DFT results

| Formula | Case | Functional | Remark | Result |
|---|---|---|---|---|
| bare Pd(111) | Si atom (in SiH; bonded to H, and to 3 Pd of the surface; one of 2 alike) of reacted Si2H6 (split into 2 × SiH (on Pd) and 4 × H (on Pd)), coverage 0.95 per nm² | r2SCAN ΔSCF on r2SCAN+rVV10 geometries | not checked against measurements; other products may be lower | core-level Si 2p3/2 binding-energy shift (relative to Si bonded to 3 H and Si in gaseous Si2H6, after adding the adsorbate-free surface's work function) -1.76 eV; initial-state part of the Si 2p3/2 shift (relative to Si bonded to 3 H and Si in gaseous Si2H6, after adding the adsorbate-free surface's work function) 1.80 eV; final-state (screening) part of the Si 2p3/2 shift (relative to Si bonded to 3 H and Si in gaseous Si2H6, after adding the adsorbate-free surface's work function) -3.56 eV |
| uncovered (111) face of rhodium | Si atom (in C3H9Si; bonded to 3 C, and to Rh of the surface) of the adsorbed product of the step SiMe3(NMe2) → SiMe3* + NMe2*, at a coverage of 1.01/nm² | PBEsol ΔSCF on r2SCAN+rVV10 geometries | not checked against measurements; the product may have lower forms | core-level Si 2p3/2 binding-energy shift (relative to Si bonded to N and 3 C in gaseous SiMe3(NMe2), after adding the adsorbate-free surface's work function) -1.47 eV |
| Si(100)(2×1) with 0.5 ML OH and 0.5 ML H paired on each dimer, with OH confined to one side of the row | Si atom (bonded to 2 Cl, and to O of the surface) of intact adsorbed SiCl2, at a coverage of 0.85/nm² | r2SCAN ΔSCF on r2SCAN+rVV10 geometries | not checked against measurements; the surface is metastable, as it has a lower form; at best metastable, as a reacted form is lower | core-level Si 2p3/2 binding-energy shift (relative to Si bonded to 2 Cl in gaseous SiCl2) -2.95 eV; initial-state part of the Si 2p3/2 shift (relative to Si bonded to 2 Cl in gaseous SiCl2) -1.13 eV; final-state (screening) part of the Si 2p3/2 shift (relative to Si bonded to 2 Cl in gaseous SiCl2) -1.82 eV |
| uncovered (100) face of copper | Si atom (in H8NSi3; bonded to 3 H and N) of reacted trisilylamine (split into H8NSi3 (on Cu) and H (on Cu)), at a coverage of 0.99/nm² | PBEsol ΔSCF on r2SCAN+rVV10 geometries | not checked against measurements; other products may be lower | core-level Si 2p3/2 binding-energy shift (relative to Si bonded to 3 H and N in gaseous SiH3(NSi2H6), after adding the adsorbate-free surface's work function) -1.45 eV |
| uncovered (111) face of iridium | Si atom (bonded to 4 Br, and to Ir of the surface) of intact adsorbed SiBr4, at a coverage of 0.98/nm² | RPBE ΔSCF on r2SCAN+rVV10 geometries | not checked against measurements; at best metastable, as a reacted form is lower | core-level Si 2p3/2 binding-energy shift (relative to Si bonded to 4 Br in gaseous SiBr4, after adding the adsorbate-free surface's work function) -2.92 eV |
| (101)-oriented α-cristobalite SiO2 with a single-silanol surface concentration of 4.9 × 10¹⁴ cm⁻² | Si atom (in C3H9ClSbSeSi; bonded to 3 C and Se) of the adsorbed product of the step O-SbCl2* + Se(SiMe3)2 → O-SbCl(Se(SiMe3))* + SiMe3Cl (earlier: SbCl3 binds at O-H and loses Cl as HCl), at a coverage of 0.61/nm² | r2SCAN ΔSCF on r2SCAN+rVV10 geometries | not checked against measurements; the product may have lower forms; less sure, as electrons probably drifted into a level that the hole pulls down | core-level Si 2p3/2 binding-energy shift (relative to Si bonded to 3 C and Se in gaseous Se(SiMe3)2) -0.13 eV; final-state (screening) part of the Si 2p3/2 shift (relative to Si bonded to 3 C and Se in gaseous Se(SiMe3)2) -0.57 eV |
| bare cubic TaN(100), distorted | Si atom (bonded to H and 3 C) of intact adsorbed SiHMe3, coverage 0.65 per nm² | r2SCAN ΔSCF on r2SCAN+rVV10 geometries | not checked against measurements; the thin slab distorts; the surface is metastable, as it has a lower form; the slab is probably too thin, so it may be 0.4 eV off; at best metastable, as a reacted form is lower; the hole is probably overscreened in this small cell | core-level Si 2p3/2 binding-energy shift (relative to Si bonded to H and 3 C in gaseous SiHMe3, after adding the adsorbate-free surface's work function) -0.84 eV; final-state (screening) part of the Si 2p3/2 shift (relative to Si bonded to H and 3 C in gaseous SiHMe3, after adding the adsorbate-free surface's work function) -2.25 eV |
| hydroxylated wurtzite ZnO(0001) surface with 5.6 OH per nm² in bridge sites | Si atom (in Cl5Si2; bonded to 2 Cl and Si, and to O of the surface) of reacted Si2Cl6 (split into Cl5Si2 (on O) and Cl (on Zn)), at a coverage of 0.92/nm² | HSE06 ΔSCF on r2SCAN+rVV10 geometries | not checked against measurements; the slab has an unscreened polarization field; other products may be lower | core-level Si 2p3/2 binding-energy shift (relative to Si bonded to 3 Cl and Si in gaseous Si2Cl6) -3.51 eV |